DFT results

indium monophosphide (F-43m), phosphorus vacancy in the core of the 30° P-core Shockley partial, Burgers vector 1/6⟨112⟩, line along ⟨110⟩, glide plane (111), core structure: glide set, with its core atoms paired along the line, one defect per 16.7 Å of line | HSE06 on r²SCAN geometries (remark: not checked against measurements) | most stable charge state at the dislocation core with the Fermi level at mid-gap: -1 e | lowest-formation-energy charge state in the bulk crystal, E_F at midgap: 1 e | +3/+1 charge-state transition energy in the bulk crystal, away from the dislocation, referenced to the bulk valence band edge: 0.28 eV | +1/-1 charge-state transition energy in the bulk crystal, away from the dislocation, referenced to the bulk valence band edge: 1.07 eV
interstitial La in amorphous GeO₂, E_F − E_VBM = E_g/2 | DD-PBE0 on r²SCAN geometries (remark: not checked against measurements; a learned potential made the glass) | energetically favored charge state: 3 e